Calculated properties

With r2SCAN, we obtain for CaAuAl4Ge2 (R-3m) (remark: without LO-TO splitting) a highest Γ-point phonon frequency of 318 1/cm. With r2SCAN, we obtain for Cs2PdBr3Cl (Amm2) (remark: without LO-TO splitting) a highest Γ-point phonon frequency of 289 1/cm. Calculations on ordered InTe0.75S0.25 (Pm) with r2SCAN (remark: doubtful: it relaxed to a cell whose proportions differ from the given one's by over 8%) yield a mh* (harmonic average over directions) of 0.793 m₀, a Voigt–Reuss–Hill shear modulus of 15.14 GPa, an aggregate Young's modulus Y (VRH) of 36.64 GPa, a frequency of the highest optical mode at Γ in the computed cell of 283.7 1/cm, an InS–InTe mixing energy (Pnnm endmembers as reference) of 24.39 meV/atom and an isotropic Poisson ratio (VRH) of 0.210. With HSE06, we obtain for ordered CdS0.5Se0.25Te0.25 (I-42m) a computed band-gap energy of 1.57 eV. With DD-RSH-CAM, we obtain for thallium hexafluoroarsenate (TlAsF6) (R-3) a computed band-gap energy of 8.59 eV. Calculations on Ga3MoSc2 (R-3m) with HSE06 yield a Debye temperature (elastic) of 431.1 K. Calculations on ordered Hg0.75Zn0.25Te (Amm2) with Stillinger-Weber (force field) yield a softest optical mode frequency at q = 0 (negative if unstable) of 39.62 1/cm. Calculations on L21 AlCo2Cr (-1% (001) biaxial strain) with HSE06 yield a density of states within about 0.2 eV of the Fermi energy of 0.283 states/eV per atom, a near-EF spin polarization of 86.62 %, a maximum atom-resolved spin moment of 1.253 Bohr magnetons, an E(ε) − E(0) of 1.867 meV/atom and a mean in-plane stress σ∥ (positive = tensile) of -2.770 GPa. Calculations on CrB-type yttrium monosilicide with PBEsol yield a density of states within about 0.2 eV of the Fermi energy of 0.532 states/eV per atom, a mean magnitude of the group velocity on the Fermi surface of 4.216 10⁵ m/s, a direction-averaged Drude plasma frequency of 3.719 eV and a product of resistivity and electron mean free path, averaged over directions of 17.09 10⁻¹⁶ Ω m². With PBEsol, we obtain for Ca2Co3Cu (R-3m) (with the lattice vectors of Ca2Co3Au) (remark: without LO-TO splitting) a highest Γ-point phonon frequency of 228 1/cm. With r2SCAN, we obtain for K2NiF4-type dicalcium silicate (under biaxial strain of +2% in the (100) plane, other dimensions fixed) a ⟨dNN⟩ of 1.972 Å, a minimum first-shell coordination distance d_min of Si of 1.783 Å and a maximum first-shell Si–neighbour separation r_max of 1.823 Å. Calculations on CaMoO6Sr2 (C2/m) with optB86b-vdW (remark: doubtful: it includes the strain energy of another functional's geometry) yield a ΔHf of -2.95 eV atom⁻¹. With M06-2X, we obtain for Sn3SiO8 (R-3) a computed band-gap energy of 7.14 eV. Calculations on Ba2O6SnTa (P4/mmm) (uniaxial ε_[110] = +1.5%, ε⊥ = 0) with MACE-MPA-0 (machine-learned potential) (remark: without LO-TO splitting) yield a highest Γ-point phonon frequency of 573 1/cm. Calculations on Co2FeLa (C2/m) with HSE12 yield a density of states within about 0.4 eV of the Fermi energy of 0.491 states/eV per atom, a near-EF spin polarization of -30.18 % and a maximum atom-resolved spin moment of 3.201 Bohr magnetons. Calculations on Cs3FH2 (Fmmm) with PBEsol yield a computed band-gap energy of 2.42 eV.